Relaxed structures from a DFT study of an O vacancy near the interface of amorphous HfO2 on monolayer WSe2

They can include metastable forms and reference structures, such as a clean host or a free molecule. Learned potentials proposed many of the starting structures, and made any amorphous part.

A periodic cell (H8Hf50O103Se32W16, charge +2), relaxed in HSE06+D3(BJ):
209
Lattice="13.1978 0 0 0 11.4296 0 0 0 20.1295" pbc="T T T"
Se 10.312 3.544 1.547
Se 6.968 3.551 1.541
Se 8.626 6.431 1.535
Se 2.013 0.69 1.617
Se 5.308 0.728 1.608
Se 8.649 0.702 1.55
Se 11.946 0.7 1.579
Se 0.382 3.549 1.576
Se 3.646 3.529 1.614
Se 2.019 6.422 1.609
Se 5.273 6.411 1.573
Se 11.948 6.41 1.566
Se 0.387 9.276 1.591
Se 3.636 9.314 1.619
Se 6.987 9.302 1.575
Se 10.306 9.288 1.565
W 5.332 2.632 3.24
W 8.644 2.612 3.187
W 11.928 2.604 3.23
W 3.653 5.448 3.239
W 0.362 5.452 3.232
W 6.976 5.466 3.175
W 10.283 5.459 3.184
W 5.317 8.343 3.199
W 8.641 8.335 3.194
W 11.931 8.314 3.226
W 6.998 11.205 3.217
W 10.287 11.187 3.223
W 2.004 2.592 3.261
W 2.022 8.33 3.259
W 0.371 11.169 3.261
W 3.671 11.192 3.274
Se 7.023 3.583 4.833
Se 5.335 6.428 4.819
Se 8.627 6.416 4.819
Se 6.985 9.281 4.847
Se 2.013 0.692 4.925
Se 5.367 0.735 4.902
Se 8.64 0.727 4.868
Se 11.915 0.707 4.894
Se 0.352 3.564 4.899
Se 3.654 3.55 4.891
Se 10.268 3.573 4.856
Se 1.994 6.409 4.876
Se 11.903 6.406 4.874
Se 0.363 9.261 4.909
Se 3.695 9.269 4.896
Se 10.276 9.273 4.871
H 2.915 5.745 6.9
H 5.922 6.62 7.04
O 5.427 3.48 7.252
H 8.445 7.083 7.291
H 0.296 0.31 7.53
O 3.49 6.027 7.621
O 0.931 2.099 7.758
O 0.016 10.843 7.754
O 10.973 2.447 7.88
O 6.133 6.309 7.931
O 3.079 9.337 7.93
O 8.363 7.755 7.978
Hf 5.9 1.782 8.091
O 4.015 1.003 8.223
O 13.073 5.026 8.527
O 1.008 7.758 8.485
Hf 12.703 3.14 8.634
Hf 4.888 4.744 8.686
O 6.003 11.153 8.821
O 7.845 1.535 8.882
Hf 2.991 7.597 8.899
O 11.846 8.678 8.896
Hf 2.396 1.891 9.038
O 10.644 6.381 9.012
O 3.111 3.795 9.214
Hf 0.525 9.682 9.196
Hf 4.07 10.457 9.191
Hf 9.949 8.236 9.295
O 5.09 8.574 9.318
Hf 9.964 2.103 9.442
Hf 12.728 6.726 9.498
Hf 6.797 7.551 9.469
O 8.783 3.811 9.63
O 2.085 11.342 9.634
O 5.598 2.962 9.697
O 8.082 9.292 9.813
O 4.027 6.161 10.139
Hf 7.528 11.26 10.08
O 6.413 5.421 10.221
O 11.756 1.325 10.305
O 0.844 2.906 10.257
O 9.507 0.243 10.409
O 11.26 3.635 10.393
O 2.374 9.024 10.396
Hf 9.946 5.238 10.617
O 1.518 6.277 10.574
O 8.782 7.057 10.714
Hf 7.159 3.524 10.849
Hf 2.235 4.478 10.968
O 13.132 10.707 10.957
O 3.146 1.733 11.083
O 13.136 8.159 11.082
O 10.429 9.065 11.181
O 11.611 6.144 11.333
O 4.423 10.716 11.317
Hf 11.206 11.113 11.509
O 6.758 1.452 11.608
O 6.393 7.797 11.589
Hf 1.828 11.289 11.711
Hf 12.65 2.666 11.865
Hf 5.131 6.068 11.874
O 7.138 10.346 11.866
O 8.722 4.418 12.048
Hf 1.767 7.848 11.975
Hf 8.474 8.673 12.124
Hf 4.576 1.247 12.338
O 3.654 4.741 12.338
O 0.83 4.255 12.394
O 3.83 7.795 12.413
O 6.157 4.187 12.521
Hf 11.776 7.678 12.637
O 0.838 1.334 12.71
Hf 5.288 9.311 12.651
O 11.32 1.228 12.809
O 1.53 9.657 12.969
O 9.397 10.588 13.052
O 3.106 0.259 13.29
Hf 7.748 0.334 13.341
O 11.831 3.681 13.429
O 0.523 7.148 13.456
O 9.819 7.979 13.489
O 11.961 9.611 13.494
O 8.544 2.164 13.604
O 5.68 11.382 13.664
O 7.119 8.824 13.792
O 3.889 2.519 13.868
Hf 7.839 4.177 13.88
O 5.252 6.287 14.018
O 11.551 6.2 14.12
Hf 0.132 5.088 14.212
O 7.99 6.161 14.173
Hf 10.532 2.395 14.297
Hf 4.353 4.396 14.444
Hf 2.061 1.654 14.455
O 2.679 5.587 14.621
O 4.68 9.043 14.633
Hf 0.534 9.674 14.747
O 0.806 3.19 14.881
Hf 10.353 9.995 14.875
O 9.541 4.121 15.03
O 6.297 3.862 15.103
Hf 9.837 6.423 15.144
Hf 6.689 7.457 15.211
O 10.189 0.637 15.307
Hf 3.398 7.301 15.299
O 7.694 11.233 15.252
O 1.449 11.331 15.359
Hf 5.593 10.697 15.626
O 1.76 8.471 15.749
O 12.14 10.397 15.832
O 10.301 8.269 15.961
O 11.534 2.546 16.103
O 13.171 5.199 16.263
O 5.137 7.008 16.383
O 2.416 2.078 16.461
O 4.283 4.019 16.531
O 8.112 6.86 16.547
O 6.088 1.081 16.696
O 6.558 9.269 16.667
O 10.48 5.549 16.823
O 8.166 2.756 16.928
Hf 0.258 3.21 16.932
O 4.024 11.043 16.861
Hf 8.352 0.69 17.034
O 9.771 10.491 17.048
Hf 11.475 0.49 17.123
Hf 6.256 3.425 17.116
O 2.882 6.652 17.108
Hf 10.115 3.603 17.308
Hf 2.003 0.142 17.42
O 12.597 7.939 17.388
O 0.153 1.147 17.539
Hf 1.513 7.937 17.922
Hf 10.725 8.772 17.91
O 10.025 1.545 18.014
Hf 3.252 3.128 18.085
O 6.495 5.15 18.056
Hf 12.244 5.985 18.074
O 11.909 3.924 18.255
Hf 4.732 6.462 18.255
O 1.399 9.926 18.273
O 1.444 3.704 18.392
Hf 5.097 0.534 18.471
Hf 8.293 6.531 18.483
O 11.808 10.422 18.638
O 7.345 11.407 18.592
O 5.253 2.603 18.669
O 8.761 8.558 18.714
Hf 6.912 9.394 18.665
O 3.135 1.146 18.792
O 10.577 6.954 18.838
H 12.762 10.273 18.783
O 9.041 4.572 18.887
O 0.732 6.506 19.01
O 6.448 7.439 18.982
O 3.541 8.026 18.972
O 3.613 4.98 19.14
H 2.696 5.286 19.271
H 3.956 8.864 19.259
O 5.161 10.148 19.254
H 8.477 4.019 19.438

A periodic cell (H8Hf50O103Se32W16, charge +1, net moment 1 μB), relaxed in HSE06+D3(BJ):
209
Lattice="13.1978 0 0 0 11.4296 0 0 0 20.1295" pbc="T T T"
Se 6.986 3.519 1.544
Se 8.655 6.406 1.542
Se 2.027 0.656 1.623
Se 5.323 0.69 1.61
Se 8.669 0.668 1.557
Se 11.961 0.668 1.593
Se 0.395 3.519 1.585
Se 3.659 3.496 1.61
Se 10.331 3.516 1.557
Se 2.028 6.392 1.607
Se 5.296 6.386 1.571
Se 11.966 6.38 1.578
Se 0.399 9.243 1.6
Se 3.655 9.284 1.62
Se 7.014 9.27 1.574
Se 10.322 9.255 1.577
W 5.345 2.6 3.239
W 8.66 2.58 3.192
W 11.944 2.572 3.242
W 0.379 5.423 3.243
W 3.668 5.417 3.232
W 6.998 5.437 3.175
W 10.303 5.429 3.198
W 5.336 8.317 3.201
W 8.658 8.304 3.208
W 11.947 8.28 3.238
W 7.015 11.17 3.221
W 10.303 11.154 3.235
W 2.021 2.561 3.265
W 2.04 8.297 3.264
W 0.388 11.138 3.272
W 3.686 11.159 3.281
Se 7.035 3.552 4.834
Se 5.349 6.395 4.812
Se 8.642 6.381 4.829
Se 2.031 0.664 4.933
Se 5.381 0.705 4.903
Se 8.655 0.696 4.875
Se 11.931 0.676 4.907
Se 0.372 3.533 4.907
Se 3.671 3.524 4.889
Se 10.281 3.541 4.865
Se 2.019 6.375 4.882
Se 11.922 6.374 4.891
Se 0.382 9.227 4.917
Se 3.711 9.236 4.908
Se 10.292 9.242 4.885
Se 7 9.251 4.856
H 5.871 6.608 7.021
H 2.832 5.811 7.061
O 5.409 3.457 7.237
H 8.454 6.983 7.316
H 0.339 0.355 7.536
O 3.507 6.123 7.674
O 0.092 10.871 7.736
O 0.949 2.103 7.767
O 10.981 2.483 7.834
O 6.135 6.281 7.892
O 8.377 7.668 7.989
Hf 5.924 1.764 8.079
O 2.778 9.423 8.188
O 4.01 1 8.273
O 13.102 5.043 8.505
Hf 12.699 3.174 8.613
O 1.027 7.682 8.558
O 7.913 1.438 8.664
Hf 4.92 4.725 8.692
O 6.012 11.145 8.822
O 11.904 8.616 8.913
O 10.67 6.349 9.028
Hf 2.389 1.918 9.082
Hf 2.992 7.559 9.08
Hf 0.629 9.654 9.115
O 3.105 3.859 9.151
Hf 4.067 10.505 9.248
Hf 9.981 8.195 9.296
O 5.019 8.592 9.25
Hf 9.938 2.049 9.362
Hf 6.773 7.487 9.457
O 8.76 3.748 9.632
Hf 12.731 6.695 9.557
O 5.701 2.947 9.668
O 2.109 0.004 9.826
O 8.085 9.177 9.794
Hf 7.711 11.166 9.869
O 9.738 11.355 9.877
O 4.203 6.214 10.138
O 0.81 2.888 10.239
O 6.493 5.418 10.218
O 11.726 1.321 10.313
O 11.281 3.627 10.324
Hf 9.927 5.182 10.613
O 1.701 6.237 10.607
O 2.253 9.059 10.622
O 8.793 7.023 10.724
Hf 7.179 3.493 10.947
O 13.03 10.571 10.926
Hf 2.296 4.321 11.037
O 3.207 2.175 11.114
O 13.128 8.008 11.189
O 10.453 8.999 11.196
O 4.388 10.781 11.3
O 11.567 6.073 11.39
Hf 11.139 11.098 11.394
O 6.379 7.853 11.55
O 7.118 10.475 11.702
Hf 12.61 2.605 11.825
Hf 1.661 10.991 11.827
Hf 5.194 6.1 11.906
O 6.44 1.78 12.026
O 8.765 4.372 12.089
Hf 1.731 7.727 12.114
Hf 8.46 8.717 12.072
Hf 4.445 1.286 12.349
O 0.822 4.199 12.387
O 3.705 4.77 12.36
O 3.833 7.826 12.454
O 6.22 4.385 12.573
Hf 5.282 9.372 12.614
O 0.755 1.233 12.664
Hf 11.71 7.641 12.673
O 11.263 1.198 12.788
O 9.373 10.648 12.936
Hf 7.655 0.452 13.2
O 1.367 9.484 13.168
O 2.978 0.192 13.266
O 11.741 3.679 13.339
O 0.45 7.016 13.549
O 9.741 8.027 13.504
O 5.616 11.328 13.629
O 8.558 2.217 13.704
O 7.134 8.921 13.692
O 11.921 9.493 13.676
O 3.759 2.478 13.922
Hf 7.855 4.211 13.921
Hf 13.187 5.018 14.135
O 7.972 6.205 14.117
O 11.428 6.179 14.147
O 5.243 6.327 14.063
Hf 10.514 2.38 14.285
Hf 1.926 1.552 14.438
Hf 4.343 4.353 14.409
O 2.746 5.566 14.636
O 4.798 9.012 14.635
O 0.688 3.104 14.829
Hf 10.264 10.027 14.826
O 6.281 3.843 15.088
O 9.583 4.216 15.121
Hf 6.641 7.542 15.11
Hf 0.374 9.445 15.053
Hf 9.745 6.48 15.173
O 7.692 11.322 15.154
O 10.183 0.652 15.336
Hf 3.504 7.268 15.289
O 1.295 11.253 15.414
Hf 5.622 10.731 15.588
O 2.031 8.552 15.781
O 10.214 8.33 15.949
O 11.978 10.368 15.983
O 11.498 2.583 16.116
O 13.134 5.172 16.149
O 2.321 2.079 16.448
O 7.974 6.877 16.449
O 5.204 7.086 16.422
O 4.27 3.959 16.511
O 6.657 9.345 16.62
O 6.094 1.115 16.677
O 4.03 11.073 16.832
O 8.154 2.823 16.891
Hf 0.249 3.209 16.893
O 12.866 8.023 16.887
Hf 8.329 0.75 16.977
Hf 6.226 3.389 17.091
O 10.195 5.788 17.078
O 2.964 6.6 17.113
Hf 11.417 0.561 17.164
O 9.66 10.573 17.155
Hf 10.102 3.696 17.301
Hf 1.973 0.164 17.402
O 0.108 1.186 17.581
Hf 10.813 8.87 17.83
Hf 12.385 6.107 17.921
Hf 1.676 8.01 17.854
O 9.984 1.656 18.027
O 6.473 5.144 18.035
Hf 3.238 3.124 18.066
O 11.915 4.079 18.174
O 1.443 3.775 18.335
Hf 8.182 6.429 18.334
Hf 4.747 6.485 18.256
O 1.395 9.964 18.287
Hf 5.102 0.506 18.45
O 7.342 0.025 18.571
O 8.866 8.372 18.616
Hf 7.07 9.414 18.586
O 5.245 2.582 18.664
O 11.791 10.506 18.691
O 3.133 1.146 18.777
O 9.01 4.569 18.945
O 0.799 6.617 18.897
O 11.226 7.338 18.941
O 6.472 7.477 18.934
O 3.608 8.089 18.95
H 12.74 10.379 18.864
O 3.649 4.96 19.143
H 2.732 5.271 19.249
H 4.1 8.916 19.179
O 5.263 10.095 19.183
H 8.505 4.004 19.539

A periodic cell (H8Hf50O103Se32W16), relaxed in HSE06+D3(BJ):
209
Lattice="13.1978 0 0 0 11.4296 0 0 0 20.1295" pbc="T T T"
Se 6.981 3.525 1.546
Se 8.651 6.412 1.545
Se 2.024 0.664 1.625
Se 5.32 0.695 1.612
Se 8.664 0.674 1.557
Se 11.959 0.676 1.595
Se 0.392 3.526 1.589
Se 3.657 3.503 1.613
Se 10.328 3.523 1.559
Se 2.025 6.398 1.607
Se 5.293 6.391 1.573
Se 11.962 6.387 1.579
Se 0.395 9.25 1.602
Se 3.652 9.289 1.62
Se 7.01 9.275 1.575
Se 10.317 9.261 1.578
W 5.342 2.605 3.242
W 8.656 2.587 3.194
W 11.94 2.579 3.245
W 0.377 5.431 3.245
W 3.664 5.424 3.235
W 6.994 5.443 3.179
W 10.3 5.436 3.201
W 5.333 8.322 3.203
W 8.654 8.311 3.21
W 11.943 8.287 3.239
W 7.012 11.175 3.223
W 10.3 11.161 3.236
W 2.02 2.568 3.269
W 2.037 8.303 3.264
W 0.384 11.145 3.274
W 3.682 11.164 3.281
Se 7.03 3.559 4.839
Se 5.344 6.401 4.815
Se 8.638 6.388 4.832
Se 2.028 0.67 4.936
Se 5.377 0.708 4.904
Se 8.652 0.702 4.875
Se 11.928 0.682 4.91
Se 0.37 3.54 4.91
Se 3.671 3.532 4.896
Se 10.277 3.547 4.869
Se 2.018 6.383 4.887
Se 11.919 6.381 4.893
Se 0.379 9.233 4.918
Se 3.706 9.242 4.91
Se 10.289 9.249 4.886
Se 6.996 9.257 4.859
H 5.826 6.654 7.048
H 2.811 5.75 7.144
O 5.427 3.442 7.256
H 8.466 7.032 7.316
H 0.355 0.357 7.553
O 3.519 6.113 7.685
O 0.117 10.863 7.724
O 0.944 2.101 7.77
O 10.992 2.516 7.819
O 6.128 6.306 7.896
O 8.384 7.713 7.992
Hf 5.937 1.744 8.105
O 2.809 9.405 8.194
O 4.006 0.982 8.27
O 7.95 1.393 8.539
O 13.109 5.062 8.476
Hf 12.695 3.194 8.612
O 1.037 7.685 8.561
Hf 4.961 4.72 8.716
O 11.92 8.626 8.913
O 6.011 11.168 8.917
O 10.675 6.374 9.02
Hf 2.387 1.907 9.085
O 3.135 3.831 9.147
Hf 2.996 7.548 9.103
Hf 0.631 9.653 9.125
Hf 9.923 2.034 9.339
Hf 9.991 8.226 9.31
O 5.014 8.562 9.305
Hf 4.071 10.498 9.277
Hf 6.808 7.483 9.482
O 8.77 3.743 9.601
Hf 12.731 6.697 9.559
O 5.752 2.931 9.691
O 9.812 11.27 9.735
O 2.097 11.418 9.824
O 8.102 9.168 9.863
Hf 7.787 11.213 9.87
O 0.821 2.905 10.235
O 6.494 5.444 10.198
O 4.135 6.127 10.178
O 11.709 1.337 10.309
O 11.309 3.65 10.311
Hf 9.922 5.177 10.591
O 1.663 6.235 10.613
O 2.247 9.051 10.626
O 8.799 7.015 10.72
O 13.017 10.586 10.933
Hf 7.252 3.372 10.982
Hf 2.325 4.336 11.024
O 3.193 2.149 11.115
O 13.124 8.019 11.191
O 10.474 8.986 11.21
O 4.329 10.767 11.332
O 11.563 6.079 11.383
Hf 11.107 11.115 11.366
O 6.379 7.827 11.57
O 7.078 10.455 11.693
Hf 12.614 2.616 11.814
Hf 1.654 10.986 11.836
Hf 5.219 6.067 11.897
O 8.798 4.362 12.087
Hf 1.725 7.728 12.124
Hf 8.451 8.732 12.068
O 6.346 1.845 12.169
Hf 4.402 1.273 12.384
O 0.843 4.201 12.388
O 3.727 4.724 12.377
O 3.82 7.809 12.463
O 6.268 4.395 12.554
Hf 5.283 9.361 12.603
O 0.758 1.242 12.661
Hf 11.703 7.644 12.663
O 11.285 1.196 12.793
O 9.381 10.637 12.905
Hf 7.638 0.49 13.105
O 1.352 9.479 13.175
O 2.946 0.175 13.308
O 11.745 3.684 13.33
O 9.744 8.032 13.51
O 0.449 7.014 13.555
O 5.601 11.3 13.614
O 8.564 2.234 13.727
O 7.141 8.914 13.697
O 11.92 9.48 13.704
Hf 7.858 4.212 13.915
O 3.721 2.468 13.954
Hf 13.19 5.015 14.125
O 7.983 6.207 14.109
O 11.43 6.18 14.146
O 5.247 6.313 14.058
Hf 10.52 2.373 14.268
Hf 1.896 1.542 14.447
Hf 4.331 4.345 14.41
O 2.746 5.566 14.636
O 4.809 8.996 14.632
O 0.675 3.106 14.837
Hf 10.246 10.019 14.802
O 6.276 3.865 15.089
O 9.596 4.23 15.131
Hf 6.643 7.529 15.092
Hf 0.354 9.421 15.075
O 7.703 11.327 15.114
Hf 9.749 6.482 15.164
O 10.192 0.646 15.333
Hf 3.514 7.272 15.272
O 1.257 11.246 15.434
Hf 5.646 10.73 15.558
O 2.05 8.561 15.778
O 10.19 8.335 15.949
O 11.946 10.337 16.019
O 11.5 2.582 16.112
O 13.14 5.173 16.146
O 7.968 6.86 16.443
O 5.208 7.083 16.416
O 2.303 2.076 16.462
O 4.261 3.949 16.517
O 6.095 1.124 16.646
O 6.673 9.341 16.604
O 12.893 8.02 16.847
O 4.036 11.075 16.812
Hf 8.322 0.757 16.931
O 8.15 2.834 16.88
Hf 0.246 3.211 16.899
Hf 6.221 3.387 17.08
O 10.2 5.806 17.086
O 2.972 6.598 17.106
Hf 11.408 0.567 17.161
O 9.634 10.584 17.177
Hf 10.101 3.704 17.279
Hf 1.967 0.157 17.401
O 0.099 1.185 17.593
Hf 1.689 8.007 17.843
Hf 10.804 8.894 17.814
Hf 12.383 6.118 17.901
O 9.977 1.67 18.012
O 6.467 5.137 18.043
Hf 3.234 3.114 18.069
O 11.913 4.091 18.168
Hf 4.751 6.482 18.246
O 1.442 3.768 18.348
Hf 8.178 6.426 18.323
O 1.399 9.957 18.294
Hf 5.105 0.496 18.419
O 7.328 0.034 18.538
O 8.871 8.365 18.616
Hf 7.084 9.421 18.558
O 5.246 2.568 18.657
O 11.773 10.523 18.707
O 3.135 1.133 18.777
O 9.009 4.569 18.938
O 0.801 6.618 18.882
O 11.259 7.377 18.931
O 6.475 7.484 18.923
H 12.72 10.393 18.883
O 3.615 8.086 18.951
O 3.65 4.959 19.141
H 2.731 5.268 19.234
H 4.114 8.914 19.17
O 5.275 10.091 19.174
H 8.492 3.994 19.509
